{"formula": "Ir(CH₂CHCH₂)₃* → Ir(CH₂CHCH₂)₂* + CH₂CHCH₂* on Ir(111) precovered with 5.0 O atoms/nm²", "case": "1.61 nm² cell", "xc": "rev-vdW-DF2", "remark": "DFT didn't follow the whole path", "Ir-C separation at the saddle point for the dissociating bond [angstrom]": 2.61, "TS imaginary mode frequency with a frozen slab (absolute value) [cm⁻¹]": 45, "net adsorbate charge at the transition state from Bader analysis [e]": 0.59, "ZPVE correction to the forward barrier height [eV]": 0.02}